{"compound": "(001)-oriented polar orthorhombic ZrO2 (space group Pca2_1) between short-circuited tantalum-terminated TaN(111) electrodes", "system": "8 cation planes thick, rock-salt TaN strained to fit the film, abrupt single-domain model, polarization counted from cubic fluorite, at the interface that the polarization points toward", "method": "r²SCAN+rVV10", "remark": "not checked against measurements; an electrode reconstructed", "surface density of contacts between the film's O and the electrode's Ta [per nm²]": 11.3, "shortest distance from a film oxygen atom to an electrode tantalum atom [Å]": 2.02, "average O(film)–Ta(electrode) bond length [Å]": 2.13, "surface density of contacts between the film's Zr and the electrode's Ta [per nm²]": 30.0, "shortest distance from a film zirconium atom to an electrode tantalum atom [Å]": 2.90, "average Zr(film)–Ta(electrode) bond length [Å]": 3.34}